DFT results

[r2SCAN] Ba3In8Sn3 (Immm): imaginary part of the interband dielectric function at 3 eV = 12, imaginary part of the interband dielectric function at 5 eV = 3.7
[r2SCAN] Ba5Rh3 (P63/mcm): imaginary part of the interband dielectric function at 0.5 eV = 10, imaginary part of the interband dielectric function at 0.75 eV = 18, imaginary part of the interband dielectric function at 1 eV = 31, imaginary part of the interband dielectric function at 1.25 eV = 28, imaginary part of the interband dielectric function at 1.5 eV = 25, imaginary part of the interband dielectric function at 2 eV = 17
[r2SCAN] PdPt3Zn7 (Cmcm): imaginary part of the interband dielectric function at 3 eV = 9.1, imaginary part of the interband dielectric function at 5 eV = 7.7
[r2SCAN] MgNb2C (P6_3/mmc): imaginary part of the interband dielectric function at 0.5 eV = 75, imaginary part of the interband dielectric function at 0.75 eV = 53, imaginary part of the interband dielectric function at 1 eV = 36, imaginary part of the interband dielectric function at 1.25 eV = 27, imaginary part of the interband dielectric function at 1.5 eV = 26, imaginary part of the interband dielectric function at 2 eV = 17
[r2SCAN] AgAuP4 (Cmmm): imaginary part of the interband dielectric function at 3 eV = 8.8, imaginary part of the interband dielectric function at 5 eV = 11
[r2SCAN] Ni2RhZn3 (Cmmm): imaginary part of the interband dielectric function at 0.5 eV = 32, imaginary part of the interband dielectric function at 0.75 eV = 36, imaginary part of the interband dielectric function at 1 eV = 36, imaginary part of the interband dielectric function at 1.25 eV = 29, imaginary part of the interband dielectric function at 1.5 eV = 25, imaginary part of the interband dielectric function at 2 eV = 18
[r2SCAN] Pd6PtCu5 (P2/m): imaginary part of the interband dielectric function at 0.5 eV = 122, imaginary part of the interband dielectric function at 0.75 eV = 60, imaginary part of the interband dielectric function at 1 eV = 43, imaginary part of the interband dielectric function at 1.25 eV = 33, imaginary part of the interband dielectric function at 1.5 eV = 26, imaginary part of the interband dielectric function at 2 eV = 17
[r2SCAN] Sc3Ru3Ga2B (P-62m): imaginary part of the interband dielectric function at 3 eV = 18, imaginary part of the interband dielectric function at 5 eV = 10
[r2SCAN] Ag9ZnAl2 (P4/mmm): imaginary part of the interband dielectric function at 0.5 eV = 98, imaginary part of the interband dielectric function at 0.75 eV = 28, imaginary part of the interband dielectric function at 1 eV = 11, imaginary part of the interband dielectric function at 1.25 eV = 5.9, imaginary part of the interband dielectric function at 1.5 eV = 5.0, imaginary part of the interband dielectric function at 2 eV = 9.6
[r2SCAN] HfNbNi2Si4 (P4mm): imaginary part of the interband dielectric function at 3 eV = 17, imaginary part of the interband dielectric function at 5 eV = 12
[r2SCAN] Zr5Si4 (P6_3/mcm): imaginary part of the interband dielectric function at 0.5 eV = 44, imaginary part of the interband dielectric function at 0.75 eV = 30, imaginary part of the interband dielectric function at 1 eV = 27, imaginary part of the interband dielectric function at 1.25 eV = 22, imaginary part of the interband dielectric function at 1.5 eV = 21, imaginary part of the interband dielectric function at 2 eV = 21
[r2SCAN] Hf3Pd2CuZn3 (P-62m): imaginary part of the interband dielectric function at 3 eV = 13, imaginary part of the interband dielectric function at 5 eV = 8.4